Calculated properties

Compound, Case, Method, Remark, net Ru loading per cycle at T = 100 °C [atoms/nm²], net Ru loading per cycle at T = 200 °C [atoms/nm²], net Ru loading per cycle at T = 300 °C [atoms/nm²]
"plasma-free ALD of Ru metal on Ru(0001) with 1,1'-diethylruthenocene and H2", "doses: 10 Pa for 2 s then 100 Pa for 10 s, with 5 s purges", a mean-field microkinetic model on r²SCAN+rVV10//rev-vdW-DF2 (worse than guessing on published processes), "this model missed its lab check; the model has no sink for the precursor's carbon, so any that stays limits growth; no growth of Ru, with solid C favoured; that may be false, as this functional puts deposition too far uphill", 0.00, 0.00, 0.053